[HSE06] magnesia, Co substitutional on Mg (CoMg): closest cobalt–oxygen distance, charge state +2 = 1.91 Å, Δr(Co) from the lattice site, q = +2 = 0.01 Å, closest cobalt–oxygen distance, charge state +1 = 1.97 Å, Δr(Co) from the lattice site, q = +1 = 0.00 Å, closest cobalt–oxygen distance, charge state 0 = 2.12 Å, Δr(Co) from the lattice site, q = 0 = 0.00 Å